Computed values

At the r2SCAN+rVV10 level, CdSe [P42/mnm] shows an electron eff. mass (ab plane) of 0.12 m₀ and an electron effective mass along the c axis of 0.11 m₀. In experiments on CdSe (wurtzite, P63mc), the electron mass is 0.13 m_e (in the basal plane, exciton Zeeman spectra) and the electron mass is 0.13 m_e (along c).
At the r2SCAN level, the potassium lead oxide K4PbO4 [P-1] shows an effective electron mass at 7° to the [1−11] direction of 0.57 m₀, an effective electron mass at 23° to the [1−1−1] direction of 0.59 m₀ and an effective electron mass at 20° to the [11−1] direction of 0.61 m₀.